compound	symmetry	functional	formation energy from the elements [eV/atom]
InBO2	P41	DFT-r2SCAN	-1.94
AgAsS$_{2}$SeSr$_{4}$	P6$_{3}$/mmc, No. 194	DFT-HSE06	-1.81
P$_{9}$U$_{2}$Zr$_{6}$	P-31m, No. 162	DFT-r2SCAN	-1.39
SrCa2Ru2Al2B	P4/mmm	DFT-r2SCAN	-0.41
Ag$_{2}$CaO$_{4}$Si	P2$_{1}$3, No. 198	DFT-HSE06	-1.73
LiCd2GaTe4	I-4	DFT-HSE06	-0.67
C$_{28}$CuHf$_{32}$S$_{8}$	P3m1, No. 156	DFT-r2SCAN	-1.18
B$_{4}$Ga$_{3}$O$_{12}$Tl	P2$_{1}$/c, No. 14	r2SCAN+rVV10	-2.21
Cd$_{2}$CsIn$_{13}$LiPt$_{8}$	P4/nmm, No. 129	DFT-r2SCAN	-0.54
Ir$_{3}$Pd$_{2}$Ta	P4mm, No. 99	DFT-r2SCAN	-0.44
Cs$_{2}$IO$_{12}$Ta$_{3}$	P4$_{3}$32, No. 212	DFT-r2SCAN	-2.37
C$_{8}$O$_{15}$S	P2$_{1}$, No. 4	r2SCAN+rVV10	-1.27